DFT results

Task: estimate the GW (G0W0 from r2SCAN) result for Zn2GeSiN4 (space group I-42m) (-3% uniaxial strain along [001], other dimensions held).
Answer: computed minimum direct energy gap 3.642 eV